At the HSE06 hybrid DFT level, Al on Y's site next to a vacancy of O in cubic Y2O3 (space group Ia-3) (charge -1, spin 1/2, on the Y site with 6 O at a mean 2.28 Å, about C1 symmetry, nucleus: Y with 5 O at 2.15 to 2.37 Å, 3.62 Å from the atom with the most spin) (remark: hardly checked against measurements for such a metal; the orbital term is left out, and may be large; the isotropic part lacks core polarization) shows a ⁸⁹Y isotropic hyperfine coupling constant of -26.1 MHz and an Y-89 axial HFCC b (A∥ = a_iso + 2b) of -2.98 MHz.